First-principles data

Ta(110) with adsorbed SiH2I2 and no other surface species or termination layer, coverage 0.81 per nm², reacted: split into SiH (on Ta), H (on Ta) and 2 × I (on Ta), 1 Si-H and 2 I-Si bonds opened | r2SCAN+rVV10 | shortest I-Ta bond length between adsorbate and surface: 2.84 Å | shortest Si-Ta bond length between adsorbate and surface: 2.50 Å | shortest H-Ta bond length between adsorbate and surface: 1.99 Å